Simulation summary

## amorphous In-Zn oxide (In:Zn = 1:3), Zn atom (bonded to 4 O at 1.89 to 2.08 Å) (the lower in coupling of 2 such), defect-free, quenched sample 6
HSE06 on r2SCAN geometries results
remark: such values missed their lab check; a learned potential made the glass
⁶⁷Zn quadrupole coupling constant (C_Q): -25.4 MHz